Q: What does RPBE ΔSCF on r2SCAN+rVV10 geometries give for a Cl atom (bonded to Si, and to Ti of the surface; Cl-Si 2.45 Å, Cl-surface Ti 2.42 Å; one of 2 alike) of intact adsorbed Si2Cl6 on bare C54-phase TiSi₂(001) (coverage 0.64 per nm²) (remark: its lab check passed, but had no case like this; the thin slab distorts; the surface is metastable, as it has a lower form; partly dissociated, with a bond stretched by over 18%; at best metastable, as a reacted form is lower; a bond of the surface opens)?
A: The binding energy of the Cl 2p3/2 photoemission line (zero at the Fermi level, calibrated using one measured line) is 198.87 eV.

Task: estimate the r2SCAN with half a core hole result for an O atom (neighbours In at 2.08 Å (which has 5 O), In at 2.09 Å (6 O), In at 2.21 Å (5 O); 3.61 Å from the defect) at an O vacancy (charge 0; the missing O was bonded to 3 In; nearest metals In at 1.9 Å, In at 2.4 Å, In at 3.1 Å, In at 3.7 Å and In at 3.8 Å) in amorphous In₂O₃ (a-In₂O₃) (remark: such values missed their lab check; a learned potential made the glass; the structure isn't a minimum in HSE06; it may ionize in a larger cell; includes a lasting rearrangement of the glass).
Answer: O K-edge XAS onset shift vs. the same atom in the defect-free structure 0.14 eV and O K-edge XAS centroid shift vs. the same atom in the defect-free structure 0.16 eV